Simulation summary

| crystal | system | method | Ge-Cl distance (bond that the reaction breaks) [Å] | Ge-Cl Mayer bond order (bond that the reaction breaks) | H-N distance (bond that the reaction breaks) [Å] | H-N Mayer bond order (bond that the reaction breaks) | Ge-N distance (bond that the reaction forms) [Å] | Ge-N Mayer bond order (bond that the reaction forms) |
|---|---|---|---|---|---|---|---|---|
| GeCl(NH2)3 + NH3 → Ge(NH2)4 + HCl TS (protolysis, gas phase) | singlet pathway, elementary step 1 of 2 | ωB97X-D3(BJ) | 2.81 | 0.41 | 1.04 | 0.88 | 2.00 | 0.68 |